Task: estimate the SevenNet-0 (machine-learned potential) result for InGa3Al4N2Sb6 in Cm.
Answer: formation enthalpy -0.03 eV atom⁻¹

Q: What does PET-OMat-S (machine-learned potential) give for Fe7Co2Al3 in Immm (Immm order with 33% unlike pairs)?
A: The formation enthalpy is -0.24 eV atom⁻¹.

Q: What does GGA-PBEsol give for Zn2SnSiAs4 in I-42m?
A: The volume is 23.1 Å³ per atom.

Task: estimate the HSE result for Cd2Hg3S4Se in Imm2, #44 (at the lattice parameters of Mg2Hg3S4Se).
Answer: theoretical band gap Eg 0.99 eV

Task: estimate the GGA-PBEsol result for NdYIn2Al4 in P4/mmm, #123.
Answer: density of states within about 0.2 eV of the Fermi energy 1.014 states/eV per atom, degree of spin polarisation around EF 55.82 % and maximum spin magnetic moment on a single atom 3.199 μ_B

Q: What does GGA-PBEsol give for Pb5S2SeTe2 in I4mm (+1% biaxial strain in the (110) plane)?
A: The CBM effective mass is 0.40 mₑ.

Q: What does vdW-DF give for V2Pt2S6TeSe in Cm, #8?
A: The theoretical band gap Eg is 0.00 eV.

Task: estimate the HSE result for PbSrAsBr in R3m, #160 (at the lattice parameters of PbSrPBr).
Answer: threshold energy for strong absorption (10 per micrometer) 2.601 eV, power reflection coefficient at 589 nm 27.05 %, refractive index n (λ = 589 nm) 3.166, optical constant k at λ = 589 nm 0.054, refractive index n (λ = 193 nm) 1.327 and optical constant k at λ = 193 nm 2.006

Task: estimate the GGA-PBEsol result for Ta2Cr in I4/mmm, #139 (-0.5% [110] uniaxial strain).
Answer: volume 15.5 Å³ per atom

Task: estimate the PET-OMat-S (machine-learned potential) result for Ta4Nb2C3 in P3m1, #156.
Answer: GH 105.0 GPa, polycrystalline Young's modulus (Hill) 272.5 GPa, elastic tensor component C11 409.7 GPa, elastic tensor component C12 116.2 GPa, elastic tensor component C13 135.6 GPa and elastic tensor component C33 431.9 GPa

Task: estimate the r²SCAN result for In3Ga5As8 in R3m (at 2 GPa).
Answer: volume 24.2 Å³ per atom

Q: What does HSE give for TaAl2 in Fddd, #70?
A: The formation enthalpy is -0.12 eV atom⁻¹.